Calculated properties

ZnCu2P2 [I4/mmm] was studied in GGA-PBEsol (remark: without LO-TO splitting), where its top zone-centre optical mode equals 498 cm^-1.